Calculated properties

| formula | case | functional | remark | initial-state In 1s core-level shift (CLS) from the mean In binding energy in the defect-free film [eV] | initial-state In 1s core-level shift (CLS) from the same atom's binding energy in the pristine structure [eV] |
|---|---|---|---|---|---|
| amorphous InGaZnO$_{4}$ quenched at 270 K/ps | In atom (bonded to 6 O; 3.82 Å from the defect) at an O vacancy holding one H (charge -1; as H on metal; the missing O was bonded to 2 In and 1 Ga; nearest metals In at 1.8 Å, Ga at 2.1 Å, In at 2.4 Å, In at 3.5 Å and Ga at 3.5 Å) | r2SCAN | not checked against measurements; a learned potential made the glass; it may ionize in a larger cell; metals trap two of the electrons, and in HSE06 such forms are almost never as stable as charge +1; without the cell's charged background, about 0.2 eV higher per unit of positive charge; with the core hole its sign may differ | -0.28 | -0.32 |